Computed values

tetragonal YTiIr₂Al in I-4m2, No. 119, neutral Ir vacancy (V_Ir), 25-atom cell, μ_i = μ_i(pure element) | HSE06 (remark: doubtful: it includes the strain energy of another functional's geometry) | E_f 3.22 eV
monoclinic ZnCN₂ in C2, No. 5, Se at the N position (Se_N), 1 out of 16 | LDA | computed E_LUMO − E_HOMO 0.477 eV
monoclinic Ta₂W₃Mo₂ in C2/m, No. 12, neutral Ta vacancy (V_Ta), simulation box of 28 atoms | r2SCAN+D3(BJ)-ATM+SOC | electronic density of states near the Fermi level (within about 0.4 eV) 0.555 states/eV per atom
monoclinic MgInSiN₃ in Cc, No. 9 | mTASK | computed VBM–CBM gap 3.33 eV
monoclinic SnZr₂MoS₈ in C2/m, No. 12, neutral Zr self-interstitial (Zrᵢ), simulation box of 24 atoms | PBEsol | electronic density of states near the Fermi level (within about 0.4 eV) 0.387 states/eV per atom
orthorhombic HfZr₂CoNi₂Al₃ in Amm2, No. 38 | r2SCAN | average distance d_avg from Hf to the 11 nearest atoms 2.849 Å
tetragonal DyNi₂Si₂ in I4/mmm, No. 139, (100) facet, 3.9 Å thick film | PBEsol | electron work function 4.21 eV
tetragonal ScInN₂ in P-4m2, No. 115, neutral antisite In on the Sc sublattice (In_Sc), simulation box of 32 atoms | HSE06 | computed widest band gap in the vicinity of the Fermi level 2.303 eV | computed E_LUMO − E_HOMO 2.303 eV
monoclinic RbO₃ in P2₁/c, No. 14, (010) facet, 11.3 Å thick film | HSE06 | computed direct band gap 0.584 eV
tetragonal BaIn₂Te₄ in P4/nbm, No. 125, (101) facet, 10.9 Å thick film | PBEsol | electron affinity (EA) 4.23 eV
PdAl4Si in I41/amd, (110) surface, 6.3 Å film | TM | electron work function 4.48 eV
tetragonal YCuP in I4₁md, No. 109, (110) facet, 4.1 Å thick film | r2SCAN+SOC | electronic density of states near the Fermi level (within about 0.2 eV) 0.520 states/eV per atom
hexagonal IrCo₆Ni in P-6m2, No. 187, neutral Co vacancy (V_Co) (site 1 of 2), 24-atom cell, μ_i = μ_i(pure element) | HSE06 (remark: doubtful: it includes the strain energy of another functional's geometry) | E_f 0.22 eV
tetragonal Nb₂Ga₃Al₃ in P-4m2, No. 115, neutral antisite Ga on the Nb sublattice (Ga_Nb), 32-atom cell, μ_i = μ_i(pure element) | rSCAN (remark: doubtful: it includes the strain energy of another functional's geometry) | E_f 3.57 eV
tetragonal HfFeIr₂Ni₂Ga₂ in P-4m2, No. 115 | PBEsol | cell parameter a 3.962 Å | cell parameter along the c axis 6.844 Å | ρ_calc 13.53 g/cm³ | average nearest-neighbour interatomic distance 2.566 Å | average distance d_avg from Ni to the 13 nearest atoms 2.719 Å
tetragonal TaCo₂Ni in I-4m2, No. 119, (100) facet, 5.4 Å thick film | SevenNet-0 (machine-learned potential) | surface energy 2.25 J/m^2